{"formula": "(100) Ni₂CoTiSi₂ surface", "sg": "P2₁/m, #11", "case": "thickness t = 11.4 Å", "xc": "DFT (PBEsol)", "surface energy per unit area [J/m2]": 2.2}